Computed values

Crystal, Case, Theory, Remark, Stable charge across the gap of amorphous InGaZnO4 [e]
W in place of Ga with additional F near the interface of amorphous SiO2 atop amorphous InGaZnO4 in model 2, 6.8 Å into the amorphous InGaZnO4 from interface 1, HISS, one site in one model; shallow levels aren't counted; includes a wider rearrangement of the stack, 2
"near-interface O vacancy with both H and F added, for a-Al2O3 on a-InGaZnO4", 1.5 Å into the amorphous InGaZnO4 from interface 1, r2SCAN, one site in one model; shallow levels aren't counted, 2